Computed values

formula	symmetry	system	method	remark	substitutional energy [eV]
HfPtSe4	P-3m1, No. 164	P dopant on a Se site (next to 3 Pt), on 1 of 16 sublattice sites	LDA	doubtful: it includes the strain energy of another functional's geometry	0.60
CuZnSe2	R3m, No. 160	In dopant on a Cu site, on 1 of 7 sublattice sites	WC	doubtful: it includes the strain energy of another functional's geometry	-1.87
Al6O	R-3m, No. 166	N dopant on an O site, on 1 of 4 sublattice sites	SevenNet-0 (machine-learned potential)	-	2.97
HfSnS4	Imma, No. 74	P dopant on a S site (next to 1 Hf and 2 Sn), on 1 of 16 sublattice sites	PET-OMat-S+D3(BJ) (machine-learned potential)	-	2.25
InAl5N6	Cm, No. 8	Sn dopant on an Al site (site 5 of 5), on 1 of 15 sublattice sites	PBE	-	4.76
Si4CGe3	Pm, No. 6	B dopant on a C site (site 2 of 2), on 1 of 4 sublattice sites	PBE	-	-0.82
Fe2As	P4/nmm	Mn substituting for Fe (12-fold site), 1 in 16	r2SCAN	doubtful: it includes the strain energy of another functional's geometry	-0.24
ordered Ga0.6Al0.4As	Cm, No. 8	Te dopant on an As site (site 4 of 5), on 1 of 15 sublattice sites	PET-OMat-S (machine-learned potential)	-	0.47
ZnSiSb2	R3m, No. 160	Ga dopant on a Zn site, on 1 of 7 sublattice sites	r2SCAN+SOC	doubtful: it includes the strain energy of another functional's geometry	-0.02
Hf2Ti6CN7	I4/mmm, No. 139	Sn dopant on a Ti site (next to 1 C and 5 N), on 1 of 12 sublattice sites	PET-OMAD-S (machine-learned potential)	-	6.21
WSeTe	-	Cl dopant on a Se site in a sheet, on 1 of 12 sublattice sites	r2SCAN+D3(BJ)-ATM	doubtful: it includes the strain energy of another functional's geometry	0.97
GaAl2N3	P3m1, No. 156	In dopant on a Ga site (site 2 of 2), on 1 of 8 sublattice sites	LDA	doubtful: it includes the strain energy of another functional's geometry	1.94
TiN	-	Cl dopant on a N site, on 1 of 16 sublattice sites	revTPSS	doubtful: it includes the strain energy of another functional's geometry	3.97
vacancy-ordered double perovskite Cs2ZrI6	-	Ta dopant on a Zr site, on 1 of 4 sublattice sites	r2SCAN	-	3.26
SnPtSe4	P-3m1, No. 164	Ga dopant on a Sn site, on 1 of 4 sublattice sites	r2SCAN	doubtful: it includes the strain energy of another functional's geometry	0.03
Cu3Au-type HfRh3	-	Sc dopant on a Hf site, on 1 of 8 sublattice sites	PBE	-	0.70
SbNbS4	P-6m2, No. 187	I dopant on a S site (next to 3 Sb), on 1 of 16 sublattice sites	r2SCAN+D3(BJ)-ATM+SOC	doubtful: it includes the strain energy of another functional's geometry	-0.67
ordered Mo0.5W0.5N	P3m1, No. 156	S dopant on a N site (site 2 of 4), on 1 of 16 sublattice sites	r2SCAN+D3(BJ)-ATM	-	2.12
Zn2SiO4	I-42d	B substituting for Si, 1 in 4	LDA	-	3.33
MgZn2O3	Cm, No. 8	Y dopant on a Mg site (site 1 of 2), on 1 of 6 sublattice sites	PBEsol	-	-0.82
RbSr3AsSe2	P4/mmm, No. 123	Sn dopant on an As site, on 1 of 4 sublattice sites	PBE+D3(BJ)	-	1.58
ordered W0.5Mo0.5SSe	P3m1, No. 156	Fe dopant on a W site, on 1 of 4 sublattice sites	vdW-DF-C09	doubtful: it includes the strain energy of another functional's geometry	2.18
ZrMoS4	P-6m2, No. 187	Se dopant on a S site (next to 3 Mo), on 1 of 16 sublattice sites	PBE+D3(BJ)	-	0.28
NaHF2	R-3m, No. 166	Li dopant on a Na site, on 1 of 8 sublattice sites	optB86b-vdW	doubtful: it includes the strain energy of another functional's geometry	-0.14